Formula, Space group, Case, Method, Result
Ta₃SnS₆, P6₃/mcm, -, HSE06 with spin–orbit coupling, undoped Seebeck coefficient with scattering by density of states (300 K) 0 μV/K; undoped Seebeck coefficient with scattering by density of states (600 K) -2 μV/K; undoped Seebeck coefficient with scattering by density of states (900 K) -4 μV/K
AlIrRuHf, F4̄3m, -, r²SCAN, vibrational free energy (50 K) 36 meV/atom; vibrational free energy (100 K) 33 meV/atom; vibrational free energy (200 K) 18 meV/atom; vibrational free energy (298 K) -8 meV/atom; vibrational free energy (600 K) -129 meV/atom; vibrational free energy (1000 K) -348 meV/atom
orthorhombic erbium chromite, -, 300 K, r2SCAN+U, frequency below which heat is carried in 100 nm grains (50%) 78 cm-1; frequency below which heat is carried in 100 nm grains (90%) 304 cm-1
InLaCa₂Te₄, P2/m, -, r2SCAN+rVV10, mean phonon frequency 102 cm-1; Debye temperature of the mean phonon frequency 196 K; widest phonon gap 0 cm-1; zero point energy 19.0 meV/atom; isochoric specific heat at 298 K 0.231 J/(g K)
HoNaP₂O₇, P2₁/c, -, r²SCAN, "rms displacement at 298 K (P, a) 0.084 Å; rms displacement at 298 K (P, b) 0.081 Å; rms displacement at 298 K (P, c) 0.081 Å; rms displacement at 298 K (O, a) 0.115 Å; rms displacement at 298 K (O, b) 0.116 Å; rms displacement at 298 K (O, c) 0.107 Å"
AgScCr2O8, I-4m2, holes, HSE06 with spin–orbit coupling, Seebeck coefficient at 300 K (doping 1e+18 per cm³) 611 μV/K; Seebeck coefficient at 300 K (doping 1e+19 per cm³) 413 μV/K; Seebeck coefficient at 300 K (doping 1e+20 per cm³) 223 μV/K; Seebeck coefficient at 300 K (doping 1e+21 per cm³) 76 μV/K
CaC6, R-3m, electrons, HSE06 with spin–orbit coupling, Seebeck coefficient at 900 K (doping 1e+18 per cm³) -5 μV/K; Seebeck coefficient at 900 K (doping 1e+19 per cm³) -5 μV/K; Seebeck coefficient at 900 K (doping 1e+20 per cm³) -5 μV/K; Seebeck coefficient at 900 K (doping 1e+21 per cm³) -4 μV/K
Ca2Ta2O7, Fd-3m, -, HSE06, electronic permittivity 4.13; refractive index 2.03; birefringence 0.000; reflectance below the gap 0.116; electronic polarisability 17.3 Å³ per formula unit